Simulation summary

a-InGaZnO4 with 6.9 surface OH sites per nm², band of the antisymmetric Zn-O stretch of O bonded to Al and two Zn (mixed with the skeletal bend at Al bonded to two Cl and two O; one mode per cell) at the reacting site before the step O-AlCl2* + H2O → O-AlCl(OH)* + HCl (earlier: AlCl3 monomer binds at O-H and loses Cl as HCl), 1.2 nm² per periodic cell; rev-vdW-DF2 (remark: not checked against measurements; one small patch, and a learned potential made the glass); integrated IR absorption intensity per cell, polarised along the surface normal: 0.2 km/mol
clean diamond(001)-2×1 slab, neutral As atom on C's site, in-plane supercell area 1.01 nm²; RPBE//r²SCAN+rVV10 (remark: r2SCAN+rVV10 missed its lab check; a carrier lies partly on the slab's underside; its electronic state is in doubt; the reference's carrier lies at the surface, so it depends on that one's depth); E_seg, 9th → 2nd layer (negative if favorable): -4.04 eV; E_seg(9→3), inter-row site, negative = favourable: -3.16 eV; segregation energy from the ninth to the fourth atomic layer (between the dimer rows), negative if favourable: -2.24 eV; ΔE_seg (L9 → L4, sub-dimer-row site), <0 favourable: 0.30 eV; sixth-layer segregation energy, referenced to the ninth layer, negative if favourable: -0.41 eV
amorphous InGaZnO4 capped with amorphous SiO2 (model no. 2), O atom (bonded to 1 Ga at 1.82 Å, 1 Zn at 1.98 Å and 1 In at 2.05 Å; 2.1 Å from the defect's centre; 1.8 Å into the amorphous InGaZnO4 from the interface) at a Ga vacancy with added H (charge -2; 1.1 Å into the amorphous InGaZnO4 from the interface) in a stack; PBEsol ΔSCF on HSE06 geometries (remark: atoms' shifts narrowly missed their lab check; one small model of the interface; includes a wider rearrangement of the stack; atoms move off their sites); ΔBE (O 1s, same atom, with defect minus without): -1.44 eV; O 1s ΔBE, initial-state part (with defect minus without, same atom): -1.50 eV; final-state contribution to the O 1s core-level shift relative to the same atom without the defect: 0.06 eV
arsenic replacing a dangling-bond silicon atom back-bonded to three silicon atoms close to the Si(001)–HfO2 interface, 0.6 Å beneath the top (001) surface of Si in contact with HfO2, interface 1; HSE06 (remark: one site in one model; not checked against measurements); passivation reaction energy (negative if exothermic) exchanging atoms with grey As and Si (Fermi level at mid-gap of Si): -1.40 eV
reaction of MoO2(CH3O)Br with CH3OH to form MoO2(CH3O)2 and HBr in the gas phase; PW6B95-D3(BJ)//ωB97X-D3(BJ) (remark: the same calculation in ωB97M-V missed its lab check on transition metals' reaction enthalpies); heat of reaction ΔH at 298 K: 22.7 kJ mol⁻¹
cubic WN (space group Pm-3m), Nb_W center; PBEsol on r²SCAN geometries (remark: not checked against measurements); solution energy of Nb relative to bulk Nb and bulk W: -0.79 eV
gas-phase ligand exchange CpRh(COD) + PH3 → Rh(PH2)(COD) + CpH, cod: 1,5-cyclooctadiene; ωB97M-V//ωB97X-D3(BJ) (remark: this method missed its lab check on transition metals' reaction enthalpies); heat of reaction ΔH at 298 K: 156.4 kJ mol⁻¹; reaction free energy ΔG at 100 °C and 1 bar: 142.6 kJ mol⁻¹; reaction free energy ΔG at 200 °C and 1 bar: 138.5 kJ mol⁻¹; reaction free energy ΔG at 300 °C and 1 bar: 134.3 kJ mol⁻¹; reaction free energy ΔG at 400 °C and 1 bar: 130.1 kJ mol⁻¹
hexagonal La2O3 (space group P-3m1), interstitial O, net spin 1 μB at charge -1 and 0 μB at charge -2; HISS (remark: one charge is never the lowest (negative U); the carrier changes its orbital on the way; such barriers missed their lab check, and real ones can be far lower); Eb,n (classical, CC diagram, q = -1 before capture): 0.87 eV; Marcus electron-capture barrier, q = -1: 0.98 eV
OH-terminated α-cristobalite SiO2(101) with 4.9 single Si-OH groups per nm², band of the O-H stretch of weakly hydrogen-bonded OH bonded to Si (2 modes per cell) at the reacting site before the step O-SiMe3* + [AlMe2(OiPr)]2 → O-Al2Me3(OiPr)2* + SiMe4 (earlier: SiMe3(NMe2) binds at O-H and loses NMe2 as HNMe2), 1.6 nm² per periodic cell; r²SCAN+rVV10; mean internuclear distance r of the bonds taking part in the stretch: 0.965 Å; Cartesian interatomic force constant along the bond: 48.6 eV/Å²; HB length (H...O): 2.42 Å
H-terminated Si(100)-(2×1), one H per dimer atom, etch step (*Si)2(*SiH)Si(OH) + OH(g) → Si-O-Si, with the radical bridging the two atoms whose bond has parted (OH• breaking the Si-Si back bond), 1.18 nm² slab cell; HSE06-D3(BJ)//r²SCAN+rVV10 (remark: not checked against measurements); reaction energy with the separated reactants as the zero of energy: -2.21 eV
aminated monoclinic HfO2(001), with 3.8 bridging NH2 and 3.8 bridging OH per nm², C atom (in C4F5; bonded to 2 F and C; C-F 1.32 to 1.33 Å, C-C 1.34 Å) of reacted hexafluorobutadiene (split into C4F5 (on O) and F (on Hf)), coverage 0.95 per nm²; HSE06 ΔSCF on r²SCAN+rVV10 geometries (remark: not checked against measurements; the surface is metastable, as it has a lower form; other products may be lower); chemical shift ΔEb of the carbon 1s binding energy relative to carbon bonded to 2 fluorine atoms and to carbon in C4F6 vapour: -2.94 eV
(111)-oriented TiN with one NH on every N site of the next growth layer, Ti atom (in F3Ti; bonded to 3 F, and to N of the surface) of the adsorbed product of the step N-H* + TiF4 → N-TiF3* + HF, coverage 1.08 × 10¹⁴ cm⁻²; RPBE ΔSCF on r²SCAN+rVV10 geometries (remark: its lab check passed, but had no case like this; an idealized termination; its calibration, in a metal, may not carry over; the product may have lower forms; less sure for a transition metal in a compound); Ti 2p3/2 BE (vs. EF, one-point calibration to experiment): 456.25 eV
Si–O bond cleavage in Si(GeH3)3-OH (a cluster model of SiGe) by HF in aqueous solution, 1 M etchant, 3 more waters treated explicitly, associative channel; ωB97M-V/C-PCM//B3LYP-D4 (remark: this method missed its lab check); Gibbs energy change ΔG for forming the prereaction complex from the separated reactants at 25 °C: 25.7 kJ mol⁻¹; ΔG of the adduct intermediate with respect to the separate reactants at 25 °C: 70.7 kJ mol⁻¹; Gibbs energy change from the separated reactants to transition state 2 (Si–O bond scission accompanied by 2 hydrogen transfers) at 25 °C: 66.0 kJ mol⁻¹; Gibbs free energy of the product complex relative to the separated reactants at 25 °C: 14.1 kJ mol⁻¹
ZrO2:La (Pca2₁, 6.25% cation-site substitution, 1.56% of O sites vacant for charge balance), film orientation (111), biaxial strain 0%, one Zr30La2O63 SQS, switching path: uniform, via Pbcm, oxygen through the cation planes; HSE06 on r²SCAN+rVV10 geometries (remark: not checked against measurements); energy barrier for polarization reversal: 152.5 meV per formula unit
clean (100) surface of MgO, C atom (bonded to 3 F and C; C-F 1.32 to 1.37 Å, C-C 1.54 Å) of intact adsorbed hexafluoroacetylacetone (enol), coverage 0.71 × 10¹⁴ cm⁻²; HSE06 ΔSCF on r²SCAN+rVV10 geometries (remark: its lab check passed, but had no case like this; at best metastable, as a reacted form is lower; a bond of the surface opens; less sure, as electrons probably drifted into a level that the hole pulls down); binding energy Eb of the carbon 1s level with respect to the vacuum level of the surface without adsorbates (calibrated to one measured line): 297.06 eV
an extra Pt atom in amorphous Ta40W35Si25, relaxed from the largest voids, mean over sites; RPBE on r²SCAN geometries (remark: not checked against measurements; a learned potential made the glass; the glass settled further at some sites); solution energy referenced to bulk Pt: -0.30 eV
corundum (Al2O3), nearest-neighbor V_O–Y_Al pair, net spin moment: 1 μB for charge -1, 0 μB for charge -2; HISS (remark: the spin is unsure; a lower electronic state was found; such values missed their lab check); spectral width of the emission at T = 0 K (h⁺ capture, initial q = -2): 0.70 eV
amorphous InGaZnO_x (In/Ga/Zn molar ratio 1/2/1), O atom (bonded to 1 In, 1 Ga and 2 Zn at 1.92 to 2.15 Å), defect-free, melt-quenched sample 6; r2SCAN (remark: such values missed their lab check; a learned potential made the glass; the sign means little, as η is near 1); ¹⁷O NMR quadrupolar coupling parameter C_Q: 2.86 MHz; quadrupole asymmetry parameter η: 0.94
zircon (ZrSiO4), C_i center, dopant-favourable growth limit, μ_C − μ_C(elemental) = 0 eV; r²SCAN with HSE06 band edges (remark: a lower state may be missing; an unsure finite-size correction; not checked against measurements); defect formation energy at the valence band maximum (q = +4): -4.09 eV
reaction Ru(CH2CHCHCH2)(PhEt)* → Ru(CH2CHCHCH2)* + PhEt* on Ru(10-15) precovered with 1.2 PhEt per nm², 1.69 nm² cell, PhEt: ethylbenzene; harmonic transition-state theory on optB88-vdW//rev-vdW-DF2 (remark: the same calculation in rev-vdW-DF2 missed its lab check on clean surfaces' barriers; an adsorbate's ring lies on the surface, and has nearly left its metal; the barrier may be too high, as the path starts above the reactants' lowest state; the saddle has no imaginary mode on a rigid slab; may be too fast, as any rise to the separated fragments isn't counted); log10 kf(200 °C) in s⁻¹: 4.5; log10 kf(300 °C) in s⁻¹: 6.0; log10 kf(400 °C) in s⁻¹: 7.0
the reactant complex of the gas-phase oxygen transfer MoCp(CO)(NO) + N2O → MoOCp(CO)(NO) + N2, singlet; PW6B95-D3(BJ)//ωB97X-D3(BJ) (ωB97X-V for some structures) (remark: not checked against measurements); relative enthalpy ΔH at 298 K (isolated reactants taken as zero): -104.7 kJ mol⁻¹
S on O's site near the interface of amorphous HfO2 on monolayer WS2, 1.3 Å into the amorphous HfO2 from interface 1, at a site bonded to 3 Hf; TASK (remark: one site in one model; shallow levels aren't counted; includes a wider rearrangement of the stack); ground-state charge for an electron chemical potential at the VBM of monolayer WS2: 2 e; lowest-energy charge state when the Fermi level is at the conduction band edge of the WS2 monolayer: 0.00 e
gas-phase silylation Ir(hfac)(CO)2 + SiH4 → Ir(SiH3)(CO)2 + Hhfac, Hhfac: hexafluoroacetylacetone (enol), hfac: hexafluoroacetylacetonate; ωB97M-V//ωB97X-D3(BJ); Eckart-barrier tunneling enhancement factor at the highest saddle point at 100 °C: 1; Eckart-barrier tunneling enhancement factor at the highest saddle point at 200 °C: 1; Eckart-barrier tunneling enhancement factor at the highest saddle point at 300 °C: 1; Eckart-barrier tunneling enhancement factor at the highest saddle point at 400 °C: 1
amorphous gallium zinc oxide with an atomic Ga:Zn ratio of 5:1, O atom (bonded to 1 Ga and 2 Zn; 3.95 Å from the defect) at an O vacancy holding two H (charge 0; as two H on metals; the missing O was bonded to 3 Ga; nearest metals Ga at 1.7 Å, Ga at 1.9 Å, Ga at 2.3 Å, Ga at 3.3 Å and Ga at 3.4 Å); HSE06 on r²SCAN geometries (remark: such values missed their lab check; a learned potential made the glass); ¹⁷O NMR quadrupolar coupling parameter C_Q: 5.63 MHz
reaction cyclo[C(CH2CH3)(SiI)CHCHCHCH]* → cyclo[C(CH2CH3)(Si)CHCHCHCH]* + I* on Ni/Si-terminated NiSi(010) (axes b < a < c); rev-vdW-DF2 (remark: this method missed its lab check; the saddle has no imaginary mode on a rigid slab); Ea from the adsorbed reactant: 0.00 eV
pre-reaction complex of the gas-phase silylation RuF5 + Si2Cl6 → Ru(SiCl3)F4 + SiCl3F, S = 3/2; PW6B95-D3(BJ)//ωB97X-D3(BJ) (remark: not checked against measurements); relative enthalpy ΔH at 298 K (isolated reactants taken as zero): -78.2 kJ mol⁻¹
cubic VC (space group Fm-3m), oxygen trapped by the carbon vacancy, O coordinated by 6 V; r2SCAN (remark: run without spin, though r2SCAN would give the crystal moments); O vibrational energy ħω (lowest of three modes, frozen host lattice): 43 meV; energy quantum of the second-highest of the three localised oxygen vibrations with the host held fixed: 43 meV; highest of the three localised-mode energies of oxygen (frozen host): 43 meV
amorphous gallium zinc oxide with an atomic Ga:Zn ratio of 1:2, O atom (neighbours Zn at 1.93 Å (which has 4 O), Ga at 2.00 Å (5 O), Zn at 2.01 Å (4 O), Zn at 2.04 Å (5 O)), pristine structure from quench run 5, 1 eV line broadening, absolute energy scale set by the measured peak of ZnO; LAK with a full core hole on r²SCAN geometries (remark: not checked against measurements; a learned potential made the glass); absolute height of the 1st of 4 peaks in the oxygen K-edge absorption spectrum: 0.81 Mb; absolute height of the 2nd of 4 peaks in the oxygen K-edge absorption spectrum: 0.74 Mb; O K-edge XANES peak cross-section (peak 3 of 4): 0.70 Mb; O K-edge XAS intensity at the top of peak 4 of 4 (as a cross section): 0.36 Mb
AlN(10-10) with one OH on each top Al and one H on each top N, with adsorbed HBr, molecular adsorption, coverage 1.08 nm⁻²; r²SCAN+rVV10 (remark: the surface is metastable, as it has a lower form; at best metastable, as a reacted form is lower in r2SCAN+rVV10); adsorbate charge state from Bader charge analysis (net charge, electron gain negative): 0.01 e; vacuum level shift upon adsorption: -0.13 eV
[CrO3(C2H5NO2)](aq), tetrahedral, singlet, ligand bound by 1 carboxyl O, protonated at amine N; ligand, in any protonation state: glycinate; ωB97M-V/SMD//B3LYP-D4 with no outer waters; HOMO energy level (E_HOMO): -10.847 eV; orbital energy of the possibly diffuse LUMO: -0.821 eV; continuum-model energy of solvation: -188.4 kJ mol⁻¹; molecular electric dipole moment: 17.42 D
initially clean monoclinic WO3(001) with 2.8 × 10¹⁴ O atoms per cm² replaced, each by 2 F atoms, 1.08 nm² slab cell; r²SCAN+rVV10; E_vac(modified) − E_vac(unmodified), each relative to the potential deep in the slab: 0.91 eV
thermal atomic layer deposition of Ir on Ir(100) from Ir(acac)(CO)2 and O2, with the metal precursor dosed first, doses: 10 Pa for 2 s then 100 Pa for 10 s, with 5 s purges, acac: acetylacetonate; a mean-field microkinetic model on RPBE//rev-vdW-DF2 (worse than guessing on published processes) (remark: this model missed its lab check; the model has no sink for the precursor's carbon, so any that stays limits growth; etching; that may be false, as this functional puts deposition too far uphill; etching may be this functional's error); net Ir growth per cycle at 100 °C: -20000 atoms/nm²; net Ir growth per cycle at 200 °C: -1.2e+07 atoms/nm²; net Ir growth per cycle at 300 °C: -8.8e+06 atoms/nm²; net Ir growth per cycle at 400 °C: -6.5e+06 atoms/nm²